Simulation summary

Formula, Functional, Remark, Result
SnTa gate on a-ZrO2, r2SCAN meta-GGA, a learned potential made the glass; this method failed a lab check: effective work function on HfO₂, effective work function 4.31 eV
Mg3Ta on amorphous HfSiO4, r2SCAN meta-GGA, a learned potential made the glass; this method failed a lab check: effective work function on HfO₂, effective work function 3.65 eV
Mo3Pt gate on a-HfO2, r2SCAN meta-GGA, a learned potential made the glass; this method failed a lab check: effective work function on HfO₂, effective work function 4.06 eV
Ag gate on a-Al2O3, r2SCAN meta-GGA, a learned potential made the glass; this method failed a lab check: effective work function on HfO₂, effective work function 4.10 eV
La3Ir gate on a-SiO2, r2SCAN meta-GGA, a learned potential made the glass, effective work function 2.94 eV; work function of the parted electrode 2.58 eV
Tc3Si gate on a-Al2O3, r2SCAN meta-GGA, a learned potential made the glass; this method failed a lab check: effective work function on HfO₂, effective work function 4.28 eV
W3Sb gate on a-ZrO2, r2SCAN meta-GGA, a learned potential made the glass; this method failed a lab check: effective work function on HfO₂, effective work function 4.33 eV
Ru3Pt on amorphous ZrO2, r2SCAN meta-GGA, a learned potential made the glass; this method failed a lab check: effective work function on HfO₂, effective work function 4.64 eV